Formula, Space group, System, Theory, Average tin–oxygen nearest-neighbour (NN) separation [Å], Average zirconium–oxygen nearest-neighbour (NN) separation [Å]
Sn₀.₉₂₉Zr₀.₀₇₁O₂, P4₂/mnm, statistically disordered mixed crystal, r2SCAN, 2.07, 2.10